We ran HSE06+D3(BJ) on 1T-vanadium disulfide in P-3m1, #164 (uniaxially strained by -1.2% along [11-20]) and found that its atomic volume is 16 A^3/atom.
When L11 PtCu in R-3m, #166 (under 6 GPa pressure) is calculated with HSE (remark: without LO-TO splitting), the highest optical phonon frequency at Γ is 243 cm⁻¹.
When A15 Mo3Sn in Pm-3n (-3% biaxial strain in the (001) plane, other dimensions held) is calculated with CHGNet 0.3.0 (machine-learned potential), the energy difference ΔE with respect to the unstrained lattice is 40.76 meV/atom and the average in-plane stress (tensile positive) is -14.55 GPa.
We ran GGA-PBEsol on Cs₂WOCl₅ in I4mm, #107 and found that its K0 is 12 GPa.
When LaSc₂S₃ in P-3m1, #164 is calculated with GGA-PBEsol, the ΔEf is -2.1 eV/atom.
When Ti3Zn2Al in P4/mmm is calculated with LAK, the atomic volume is 16 A^3/atom.
We ran r²SCAN on VPt in P2₁/m, #11 and found that its density of states within about 0.2 eV of the Fermi energy is 0.965 states/eV per atom and its avg. Fermi velocity vF is 3.271 10⁵ m/s.
We ran r²SCAN on Ga2Al3As5 in Cm (-1.6% uniaxial strain along [100]) and found that its energy difference ΔE with respect to the unstrained lattice is 2.501 meV/atom and its uniaxial stress (tension positive) is -2.195 GPa.
We ran LDA on YAuGa in P6₃/mmc, #194 and found that its ΔEf is -0.9 eV/atom.
When ordered Sr₂.₅Ca₀.₅MgAg₂ in I4/mmm, #139 is calculated with HSE, the ΔEf is -0.2 eV/atom.
We ran r²SCAN on ZrPd₂ in Fmmm, #69 and found that its atomic volume is 17 A^3/atom.
We ran r²SCAN on AuReO4 in I-4 (remark: doubtful: it relaxed to a cell whose proportions differ from the given one's by over 8%; without LO-TO splitting) and found that its highest optical phonon frequency at Γ is 935 cm⁻¹.
We ran HSE on CsTiO₆Cl in P312, #149 ((0001)-plane biaxial strain: -2.4%) and found that its calculated energy gap is 3.0 eV.
We ran HSE on TaAgPtZn in I-4m2, #119 (remark: doubtful: it relaxed to a cell whose proportions differ from the given one's by over 8%) and found that its density of states within about 0.2 eV of the Fermi energy is 0.221 states/eV per atom, its avg. Fermi velocity vF is 3.714 10⁵ m/s, its Hill-averaged shear modulus GH is 30.85 GPa, its Young's modulus (Voigt–Reuss–Hill average) is 87.76 GPa, its elastic stiffness constant C11 is 274.4 GPa and its elastic stiffness constant C12 is 105.6 GPa.
When ZnGePAs in Cc, #9 is calculated with HSE, the highest Γ-point phonon frequency of the simulation cell is 384.8 cm⁻¹.
When cobalt digermanide (CoGe₂) in C2/m, #12 is calculated with r²SCAN, the d_min(Co–any atom) is 2.363 Å.
We ran PET-OMat-S (machine-learned potential) on VNi6In in P4/mmm and found that its K0 is 179 GPa.
When lanthanum silver oxysulfide (LaAgOS) in P4/nmm, #129 is calculated with PET-OMAD-S (machine-learned potential), the elastic stiffness constant C44 is 30.50 GPa, the VRH Poisson's ratio is 0.315, the longitudinal acoustic velocity (polycrystalline average) is 4.310 km/s, the isotropic aggregate VS is 2.242 km/s and the elastic Debye temperature θD is 283.2 K.
We ran vdW-DF2 on PtRhAl₂ in I4/mmm, #139 and found that its ΔEf is -0.9 eV/atom.
When InGaAl4Te6 in Cm is calculated with rVV10, the atomic volume is 33 A^3/atom.
We ran r²SCAN on ordered K₁.₅Rb₀.₅AgBi in Pm, #6 and found that its atomic volume is 37 A^3/atom.
When MgCd2S2Se in I-4m2 is calculated with WC, the directionally averaged hole effective mass (harmonic mean) is 0.374 mₑ.
We ran HSE on GeBiO₂I in I4mm, #107 and found that its calculated energy gap is 2.6 eV.
When Cs₂AgAs in Cmcm, #63 is calculated with r²SCAN, the unit-cell edge length a is 11.18 Å, the b-axis length is 8.185 Å, the cell length c is 6.468 Å, the density is 5.036 g/cm3, the nearest-neighbor distance averaged over all atoms is 3.154 Å and the avg. distance from Cs to its 15 NNs is 4.020 Å.
We ran r2SCAN+rVV10 on ordered Ge₀.₂₅Sn₀.₇₅ in Cmme, #67 (remark: doubtful: it includes the strain energy of another functional's geometry) and found that its ΔEf is 0.1 eV/atom.
We ran rVV10 on MoBr6 in R-3 (at 2 GPa) (remark: doubtful: the gap is so narrow that the bands may be crossed or inverted) and found that its calculated lowest direct band-gap energy E_dir is 0.054 eV.
When LaLuS₂F₂ in C2/m, #12 is calculated with GGA-PBEsol (remark: doubtful: the cell and its end members may not have kept one structure), the mixing energy relative to LaSF and LuSF in the P63/mmc structure is 21.07 meV/atom.
We ran r²SCAN on LuTeCl in P4/nmm, #129 and found that its K0 is 70 GPa.
We ran rVV10 on HfSnS4 in P2/m and found that its density of states within about 0.4 eV of the Fermi energy is 0.161 states/eV per atom and its highest Γ-point phonon frequency of the simulation cell is 320.6 cm⁻¹.
We ran GGA-PBEsol on ordered In₀.₅Ga₀.₁₂₅Al₀.₃₇₅Sb in P-4m2, #115 and found that its elastic Debye temperature θD is 228.4 K.
We ran PET-OMat-S (machine-learned potential) on TaZrVN₃ in P3, #143 and found that its K0 is 243 GPa.
We ran BEEF-vdW on nitrogen (N) in P6₃/mmc, #194 (uniaxially strained by +3% along [11-20]) and found that its atomic volume is 22 A^3/atom.